DFT results

Sr2GeO4 in I4/mmm, +1.5% biaxial strain in the (001) plane | rigid-ion Morse (force field) | average volume per atom 13 A^3/atom
chalcostibite CuSbS2 in No. 62, -1% biaxial strain in the (001) plane | r²SCAN | maximum distance from Cu to its first-shell neighbors 2.299 Å | strain perpendicular to the (001) plane 0.869 %
As2 Cu2 K1 in No. 139 | HSE06 | density of states within about 0.2 eV of the Fermi energy 0.238 states/eV per atom
B6 Ga1 Mn2 in No. 166, on the lattice of Al2GaB6 | PBEsol+DMFT | maximum PM-phase persistent d-shell moment 2.772 μB | largest instantaneous d-electron local moment 3.177 μB
Rb2SiCl6 in Fm-3m | HSE06 | enthalpy of formation -1.6 eV/atom
Ca1 Na1 P1 in No. 189 | GW (G₀W₀@PBEsol) | calculated Eg (direct) 2.322 eV
Br1 Cl1 in No. 63, +1% biaxial strain in the (100) plane, other dimensions held | PBEsol+D4 (remark: doubtful: it relaxed to a cell whose proportions differ from the given one's by over 8%) | lowest Γ-point phonon frequency excluding acoustic modes (imaginary reported as negative) 43.36 cm-1
Cd4 Pb1 Se5 in No. 44 | r²SCAN | enthalpy of formation -0.7 eV/atom
Au1 Co1 K2 O4 in No. 6 | r²SCAN | average volume per atom 18 A^3/atom
Ag2 Mg1 S3 Se1 Si1 in No. 8 | LDA | average electron effective mass 0.19 m₀
Al2 Ca2 Se5 in No. 164, +1.5% biaxial strain in the (0001) plane | MACE-MPA-0+D3(BJ) (machine-learned potential) | E(ε) − E(0) 3.030 meV per atom | ⟨σ∥⟩ (tension positive) 1.227 GPa
L12 TaRh3 in Pm-3m, +4.5% shear strain between [110] and [001] | rSCAN | density of states within about 0.2 eV of the Fermi energy 0.518 states/eV per atom | average vF 5.421 10⁵ m/s | E(ε) − E(0) 18.47 meV per atom | shearing stress 8.924 GPa
SnFe3Ge2 in P6/mmm | HSE06 (remark: without LO-TO splitting) | highest-frequency Γ mode without LO–TO splitting 296 cm-1
Cu2 Pd1 Sn4 in No. 166 | HSE06 | enthalpy of formation -0.2 eV/atom
Ra2SO in Imm2 | HSE06 | enthalpy of formation -2.1 eV/atom
Na3Ag2AuCl6 in C2/m | HSE06 (remark: without LO-TO splitting) | highest-frequency Γ mode without LO–TO splitting 338 cm-1
Cu3Al3SeS5 in P31m | rev-vdW-DF2 | calculated band gap 0.0 eV
Cd1 Co6 In2 Sc3 in No. 12 | r2SCAN+rVV10 | average volume per atom 14 A^3/atom
YRuIn5 in P4/mmm | r²SCAN | average volume per atom 23 A^3/atom
Bi2 Sb1 Y3 in No. 164 | LDA (remark: doubtful: it includes the strain energy of another functional's geometry) | enthalpy of formation -1.1 eV/atom
Cs1 I2 K2 O1 Rb1 in No. 107 | r²SCAN | average electron effective mass 0.36 m₀
N3 W1 Y1 in No. 161, -3% uniaxial strain along [11-20], other dimensions held | r²SCAN | ε(0) 66
Ca2 N1 Sb1 Zn1 in No. 123 | HSE06 | lowest Γ-point phonon frequency excluding acoustic modes (imaginary reported as negative) 41.91 cm-1
Pb5SSeTe3 in R3m | PBEsol | enthalpy of formation -0.2 eV/atom
brookite TiO2, +1.6% uniaxial strain along [001] | r²SCAN (remark: without LO-TO splitting) | highest-frequency Γ mode without LO–TO splitting 849 cm-1; vs observed: unstrained TiO2 (rutile, P42/mnm): highest zone-centre phonon = 826 cm⁻¹ (Raman-active B2g mode)
CdSnPAs in I212121, +2% biaxial strain in the (100) plane | HISS | calculated band gap 1.0 eV
Sr2Mn2OTe2F2 in I4/mmm, -0.5% uniaxial strain along [110] | r2SCAN+rVV10 | net magnetic moment μ 0.0 μB/atom
K2GeSnBi2 in P3m1 | PET-MAD-S 1.6 (machine-learned potential) | average volume per atom 36 A^3/atom
Ga1 S1 Se1 Tl1 in No. 12 | r²SCAN | mh* (harmonic average over directions) 0.341 m₀
Au1 S2 Sc1 in No. 160 | AM05 | mh* (harmonic average over directions) 0.389 m₀ | total-energy difference E − E_R-3m 101.8 meV per atom
In1 Pt2 Zn1 in No. 47 | PET-OMAD-S (machine-learned potential) | GH 44.38 GPa | VRH-averaged elastic modulus E 122.5 GPa | Poisson's ratio from the Hill-averaged bulk and shear moduli 0.380 | longitudinal sound speed in the polycrystalline material 3.892 km s⁻¹ | aggregate shear-wave velocity VS 1.712 km s⁻¹ | Debye temperature ΘD from the average sound velocity 230.1 K
Fe in No. 225, at 5 GPa | PET-OMAD-S (machine-learned potential) | incompressibility 327 GPa; vs observed: Fe (cubic) at ambient pressure: bulk modulus = 166.93 GPa (298 K)